Simulation summary

[mBEEF] MgSbTe2Cl (space group C2/m): formation energy = -0.78 eV per atom
[HSE06] CaZrWO6 (space group P312): formation energy = -2.92 eV per atom